Computed values

Q: What does r2SCAN on HSE06 geometries give for Pt on Ga's site in wurtzite GaN [P63mc] (charge +2, spin 1/2, about Cs symmetry, nucleus: Ga with 4 N at 1.92 to 1.97 Å, 3.29 Å from the atom with the most spin, mean of 2 alike) (remark: rough, as it's sensitive to the k-mesh; the isotropic part lacks core polarization; in a test radical the isotropic part was over 25% off the all-electron value)?
A: The isotropic hyperfine parameter a(⁶⁹Ga) is -9.88 MHz and the dipolar hyperfine coupling T(⁶⁹Ga) (A∥ = A_iso + 2T) is 4.15 MHz.